Simulation summary

## tetragonal YHf2Au7(0 0 1) slab [P4/nmm]
RPBE results
remark: on (001), next to Au
RPBE energy barrier for dissociative chemisorption of H2O(g): 1.80 eV
dissociation barrier of adsorbed H2O (RPBE): 1.92 eV
RPBE energy of the H2O dissociation transition state relative to the gas-phase molecule and clean surface: 1.80 eV
dissociative chemisorption energy of H2O with fragments on neighbouring sites at the RPBE level: 1.50 eV

## Pb6Zr15N10 [P-3m1], (0001) surface
RPBE results
remark: on (0001), next to Pb
RPBE energy barrier for dissociative chemisorption of H2O(g): 2.26 eV
RPBE energy of the H2O dissociation transition state relative to the gas-phase molecule and clean surface: 2.26 eV
dissociative chemisorption energy of H2O with fragments on neighbouring sites at the RPBE level: 2.03 eV

## tetragonal Fe6CoAu2(0 0 1) slab [I4/mmm]
RPBE results
remark: on (001), next to Au
RPBE energy barrier for dissociative chemisorption of H2O(g): 1.85 eV
RPBE energy of the H2O dissociation transition state relative to the gas-phase molecule and clean surface: 1.85 eV
dissociative chemisorption energy of H2O with fragments on neighbouring sites at the RPBE level: 1.38 eV

## L12 Pt3Al(1 1 1) slab
RPBE results
remark: on (111), O next to Al, H to Pt
RPBE energy barrier for dissociative chemisorption of H2O(g): 0.27 eV
dissociation barrier of adsorbed H2O (RPBE): 0.49 eV
RPBE energy of the H2O dissociation transition state relative to the gas-phase molecule and clean surface: 0.27 eV
dissociative chemisorption energy of H2O with fragments on neighbouring sites at the RPBE level: -0.16 eV

## trigonal Ta8Pt2C7(0001) slab [P-3m1]
RPBE results
remark: on (0001), next to Pt
RPBE energy barrier for dissociative chemisorption of H2O(g): 1.24 eV
dissociation barrier of adsorbed H2O (RPBE): 1.32 eV
RPBE energy of the H2O dissociation transition state relative to the gas-phase molecule and clean surface: 1.24 eV

## monoclinic MoPd2(0 0 1) slab [P2/m]
RPBE results
remark: on (001), nearest to Pd
RPBE energy barrier for dissociative chemisorption of H2O(g): 1.33 eV
RPBE energy of the H2O dissociation transition state relative to the gas-phase molecule and clean surface: 1.33 eV
dissociative chemisorption energy of H2O with fragments on neighbouring sites at the RPBE level: 0.87 eV

## AlB2-type VB2(10-11) slab [P6/mmm]
RPBE results
remark: on (10−11), O next to V, H to B and V
RPBE energy barrier for dissociative chemisorption of H2O(g): 0.61 eV
dissociation barrier of adsorbed H2O (RPBE): 0.88 eV
RPBE energy of the H2O dissociation transition state relative to the gas-phase molecule and clean surface: 0.61 eV
dissociative chemisorption energy of H2O with fragments on neighbouring sites at the RPBE level: 0.13 eV